DFT results

Within PBEsol on r²SCAN+rVV10 geometries, a zero-bias MIM junction of FE Hf0.5Zr0.5O2(111) (Pca2_1) with Ru(0001) on both sides (6 cation planes thick, ordered alloy, hcp Ru strained to fit the film, abrupt single-domain model, polarization counted from cubic fluorite, polarized from bottom to top, with one added O atom just above cation plane 1 from the bottom (by its place in the cubic fluorite), one per 45 Å², neutral cell) (remark: not checked against measurements; the defect is spread over several sites) is found to have a formation energy of the added O (relative to O2 at 0 K, uncorrected) of -1.81 eV.